DFT results

Calculations on V_O near the a-La₂O₃/a-SiO₂ interface (distance to interface 2 = 0.8 Å, in a-La₂O₃, nearest neighbors 3 × La, 1 × Si) with HISS (remark: one site in one model; the defect moves or rebonds away from this site; a nearby site is lower; a lower state of another sort isn't counted; not converged with the cell's size; a lower structure may be missing; the same calculation in HSE06 missed its lab check) yield a (+2/+1) charge transition level above the a-La₂O₃ VBM of 2.07 eV.